DFT results

HISS run on O vacancy with 2 N in place of 2 O beside it near the interface of amorphous HfO₂ on amorphous In₂O₃, 0.0 Å deep in a-HfO₂, measured from interface 1 (remark: one site in one model; one charge is only metastable; the defect moves or rebonds away from this site; includes a wider rearrangement of the stack; the same calculation in HSE06 missed its lab check) finished: ε(+3/+2) − E_VBM, a-In₂O₃ = 3.03 eV, ε(+2/+1) − E_VBM, a-In₂O₃ = 3.50 eV, ε(+2/0) − E_VBM, a-In₂O₃ = 3.10 eV